Formula	Space group	Case	Theory	Remark	Result
WCl$_5$ on alpha-cristobalite SiO$_2$(101) bearing 4.9 surface F per nm²	-	0.61 intact molecules per nm²	RPBE-D3//r²SCAN+rVV10	not checked against measurements	adsorption energy, defined as E(adsorbate/surface) − E(surface) − E(free adsorbate) -0.34 eV
Ru(CH2CHCHCH2)(PhEt) adsorbed on Ru(0001) precovered with 5.0 O per nm²	-	1.59 nm² cell, PhEt: ethylbenzene	optB88-vdW//rev-vdW-DF2	the same calculation in rev-vdW-DF2 missed its lab check on clean surfaces; a pose with a barely broken bond is lower; an adsorbed state may be short-lived	energy of adsorption (negative = exothermic) -2.54 eV
a free-standing (001) film of 6 cation layers cut from monoclinic (P21/c) HfO2	-	2×1 cell, bare, doped with 2 Gd for Hf and 1 O vacancy per 53 Å² cell, dopants in the second cation layer	r²SCAN+rVV10	not checked against measurements; includes a move of the O vacancy to the surface	mean Δ bond vector, doped vs undoped, in cation layer 1 from the dopant-side face 0.71 Å; mean Δ bond vector, doped vs undoped, in cation layer 2 from the dopant-side face 0.29 Å; mean Δ bond vector, doped vs undoped, in cation layer 3 from the dopant-side face 0.13 Å; mean Δ bond vector, doped vs undoped, in cation layer 4 from the dopant-side face 0.06 Å; mean Δ bond vector, doped vs undoped, in cation layer 5 from the dopant-side face 0.03 Å; mean Δ bond vector, doped vs undoped, in cation layer 6 from the dopant-side face 0.02 Å
OsAl	Pm-3m	Co migration by the vacancy mechanism, on Al's site, paired with a vacancy of Al	PBEsol on r²SCAN geometries	in the lowest pair an atom of Os has filled the Al vacancy and left its own site empty	Co magnetic moment in the lowest-energy configuration 0.37 μ_B
h-BN	P6$_3$/mmc	($\mathrm{B_{N}}$ + $\mathrm{V_{N}}$) complex, at the measured lattice, charge 0, spin 1/2, about Cs symmetry, nucleus: B with 2 N at 1.43 to 1.46 Å, 3.56 Å from the atom with the most spin	HSE	-	C$_Q$(¹¹B) 3.61 MHz; quadrupole asymmetry parameter 0.33; Voronoi spin population of the atom 0.019 electrons; l = 0 projected spin population in the atom's PAW sphere -0.001 electrons; p-orbital spin population in the atom's PAW sphere 0.005 electrons
the reaction Ni(iPr-amd)2* + H* → Ni(iPr-amd)* + HiPr-amd* on Si-terminated NiSi2(111)	-	HiPr-amd: N,N'-diisopropylacetamidine, iPr-amd: N,N'-diisopropylacetamidinate	harmonic transition-state theory on optB88-vdW//rev-vdW-DF2	the same calculation in rev-vdW-DF2 missed its lab check on barriers; the path may rise further; only an estimate, as no saddle converged	log10 of the forward rate constant in site⁻¹ s⁻¹ at 200 °C and unit coverages -5.6; log10 of the forward rate constant in site⁻¹ s⁻¹ at 300 °C and unit coverages -2.5; log10 of the forward rate constant in site⁻¹ s⁻¹ at 400 °C and unit coverages -0.2; log10 of the reverse reaction rate per site in s⁻¹ at unit coverages and 300 °C -15.0
bare MgO(100)	-	Ta atom (bonded to 5 Cl, and to O of the surface) of intact adsorbed TaCl5, coverage 0.71 per nm²	PBEsol ΔSCF on r²SCAN+rVV10 geometries	not checked against measurements; a bond of the surface opens; less sure, as electrons probably drifted into a level that the hole pulls down; less sure for a transition metal in a compound	ΔBE(Ta 4f7/2) vs. gas-phase TaCl$_5$ (reference Ta bonded to 5 Cl) -2.61 eV
protonolysis reaction W(OH)F₅(g) + H₂O(g) → W(OH)₂F₄(g) + HF(g)	-	-	ωB97M-V//ωB97X-D3(BJ)	this method missed its lab check on transition metals' reaction enthalpies	298 K reaction enthalpy 21.4 kJ/mol; reaction Gibbs energy Δ$_r$G at 100 °C and 1 bar 24.3 kJ/mol; reaction Gibbs energy Δ$_r$G at 200 °C and 1 bar 24.5 kJ/mol; reaction Gibbs energy Δ$_r$G at 300 °C and 1 bar 24.5 kJ/mol; reaction Gibbs energy Δ$_r$G at 400 °C and 1 bar 24.3 kJ/mol